When monoclinic Ca3Hg2P4 [C2/m] is calculated with PET-OMAD-S (machine-learned potential), the elastic Debye temperature is 281.8 K. We ran DFT (LDA) on tetragonal KHI2 [I4/mcm] and found that its elastic Debye temperature is 138.5 K. We ran SevenNet-0 (machine-learned potential) on monoclinic Ti4N4SO [Cm] and found that its elastic Debye temperature is 336.0 K. We ran DFT-PBEsol on tetragonal ScPt2Zn [I-4m2] and found that its elastic Debye temperature is 272.7 K. When LuAlC [P21/m] is calculated with DFT-r2SCAN, the elastic Debye temperature is 460.2 K. When orthorhombic Y4BSe2S [Cmmm] is calculated with PET-OMat-S (machine-learned potential), the elastic Debye temperature is 362.1 K. We ran DFT-r2SCAN on monoclinic CaCdV2O7 [C2] and found that its elastic Debye temperature is 385.5 K. We ran DFT-HSE06 on FrAgSnCl2F4 [C2] and found that its elastic Debye temperature is 128.1 K.